When a polar o-phase (Pca21) ZrO2 (111) film with 6 layers of metal ions and vacuum on both sides (P_s ∥ c, OH⁻-covered positive face and H⁺-covered negative face (1 each), 2 Gd on Zr and 1 V_O per 46 Å² cell, dopants in the surface cation layer under the OH⁻) is calculated with r²SCAN+rVV10 (remark: not checked against measurements; includes a lasting rearrangement of the host; sensitive to the arrangement of H), the doping-induced change in the vacuum level difference (positive polar surface minus negative polar surface) is -0.79 eV. We ran LDA on r²SCAN+rVV10 geometries on a polar o-phase (Pca21) ZrO2 (001) film with 6 layers of metal ions and vacuum on both sides (P along [001], 1×2 supercell, 2 each of OH⁻ on the (+) polar surface and H⁺ on the (−) polar surface, Zr-site doping with 2 Sc plus 1 O vacancy per 53 Å² supercell, Sc in cation layer 1 counted from the (+) surface) (remark: not checked against measurements; includes a lasting rearrangement of the host; sensitive to the arrangement of H) and found that its doping-induced change in the vacuum level difference (positive polar surface minus negative polar surface) is 0.06 eV.